DFT results

Formula  Symmetry  Functional  Electron occupation of the 5p subshell per barium atom  Band center ε_5p − E$_{F}$ of occupied Ba states [eV]  Electron occupation of the 5s subshell per indium atom  Band center ε_5s − E$_{F}$ of occupied In states [eV]  Electron occupation of the 5p subshell per indium atom  Electron occupation of the 4s subshell per germanium atom
Ba$_{2}$In$_{2}$Ge$_{2}$As  C2/m, #12  DFT (r2SCAN)  6.0  -13.47  1.4  -4.50  1.8  1.6